Simulation summary

At the DFT (PBEsol) level, GaIn<sub>2</sub>B<sub>2</sub>N<sub>5</sub> (space group Cm) shows a K<sub>0</sub> of 208 GPa.